{"formula": "UZrC2", "sg": "Fd-3m", "xc": "DFT-r2SCAN", "mass density [g/cm^3]": 10.30, "E_compound − E_competing phases [meV atom⁻¹]": 6, "atomization energy per atom [eV atom⁻¹]": 7.23, "total density of states (TDOS) at E_F [per eV per atom]": 0.42}